Simulation summary

Compound & Symmetry & System & Functional & Mean isomer shift against CaSnO3 or SnO2 [mm/s] \\
\hline
Ca$_{3}$Ag$_{6}$Sn$_{5}$ & Immm, No. 71 & 119Sn Mössbauer parameters & r²SCAN & 1.95 \\